Computed values

According to PBEsol, Y3Co2Zn4 [P-6] has an energy of formation of -0.29 eV per atom.
At the r²SCAN+rVV10 level, In2SeS [R3m] shows an energy of formation of -0.69 eV per atom.
According to WC, Sb4Te3 [R-3m] (remark: doubtful: it includes the strain energy of another functional's geometry) has an energy of formation of -0.06 eV per atom.
At the SCAN+rVV10 level, WAsBi [I4/mmm] (remark: doubtful: it includes the strain energy of another functional's geometry) shows an energy of formation of 0.17 eV per atom.
According to PET-OMat-S (machine-learned potential), LiNbCoAl [P-43m] has an energy of formation of -0.17 eV per atom.
At the WC level, CuAg5O2Te [P4/mmm] (remark: doubtful: it includes the strain energy of another functional's geometry) shows an energy of formation of 0.02 eV per atom.
At the r2SCAN level, CrAs [I4_1md] shows an energy of formation of -0.16 eV per atom.
According to MACE-MPA-0 (machine-learned potential), Al5Cu4 [P-1] has an energy of formation of -0.11 eV per atom.
According to PET-MAD-S 1.6 (machine-learned potential), Sn3ZnSe4 [R-3m] has an energy of formation of -0.42 eV per atom.
According to WC, Sn2Ge5Se7 [R-3m] (remark: doubtful: it includes the strain energy of another functional's geometry) has an energy of formation of -0.34 eV per atom.
At the MACE-MPA-0 (machine-learned potential) level, IrMo2 [Cmcm] shows an energy of formation of -0.07 eV per atom.
At the PET-OMat-S (machine-learned potential) level, RbCrSe2 [C2/c] (remark: doubtful: it relaxed to a cell whose proportions differ from the given one's by over 8%) shows an energy of formation of -0.76 eV per atom.
At the r2SCAN level, Al2CuAu6 [C2/m] shows an energy of formation of -0.20 eV per atom.
According to PET-OMAD-S (machine-learned potential), AlGaSTeSe [P1] (P1-ordered, unlike-pair fraction 43%) has an energy of formation of -0.60 eV per atom.
At the PBEsol level, PtPd2Y3Li3Si3 [Cc] shows an energy of formation of -0.78 eV per atom.
At the r²SCAN+rVV10 level, SnTiZrS6 [P3m1] shows an energy of formation of -1.32 eV per atom.
According to r2SCAN, ZrNb3N4 [Pm-3m] has an energy of formation of -1.35 eV per atom.
At the r²SCAN-L level, LuHI2 [P6_3/mmc] (remark: doubtful: it includes the strain energy of another functional's geometry) shows an energy of formation of -1.33 eV per atom.
According to SevenNet-l3i5 (machine-learned potential), HfTiZr2Pt2Si6 [Cm] has an energy of formation of -0.68 eV per atom.
At the HSE06 level, AuSnBi [Cm] (remark: doubtful: it includes the strain energy of another functional's geometry) shows an energy of formation of -0.02 eV per atom.
According to RPA@r²SCAN, TiZnN2 [I-42d] (remark: doubtful: it includes the strain energy of another functional's geometry) has an energy of formation of -0.87 eV per atom.
At the r2SCAN level, Hg3CdS2Se2 [R-3m] shows an energy of formation of -0.22 eV per atom.
At the PBEsol level, ZnSn2PbSe4 [P2/m] shows an energy of formation of -0.40 eV per atom.
According to HSE06, HfTa3O8 [I4/mmm] (remark: doubtful: the cell's symmetry or starting geometry may have kept it from a lower structure) has an energy of formation of -2.60 eV per atom.
According to PBEsol+D3(BJ), Au2BaF12 [P-4m2] (remark: doubtful: it includes the strain energy of another functional's geometry) has an energy of formation of -1.41 eV per atom.
At the r2SCAN level, ZrCaO3 [P4/mbm] shows an energy of formation of -3.57 eV per atom. In the lab, ZrCaO3 (Pnma) shows a formation enthalpy of -1765.2 kJ/mol (298 K).
According to r2SCAN, Ge3SSeTe [Cm] (remark: doubtful: it relaxed to a cell whose proportions differ from the given one's by over 8%) has an energy of formation of -0.12 eV per atom.
According to OFR2, ZnPtCoTi [I-4m2] (remark: doubtful: it includes the strain energy of another functional's geometry) has an energy of formation of -0.60 eV per atom.
According to LDA, Mo2STe3 [P3m1] (P3m1-ordered, unlike-pair fraction 18%) has an energy of formation of -0.45 eV per atom.
According to PBEsol, C10H10O4S2 [P-1] (remark: doubtful: it includes the strain energy of another functional's geometry) has an energy of formation of -0.37 eV per atom.
At the r2SCAN level, In2AgSn2Co3 [R3m] shows an energy of formation of 0.28 eV per atom.
According to r2SCAN, Ni2Sr3O5 [Cmmm] has an energy of formation of -2.19 eV per atom.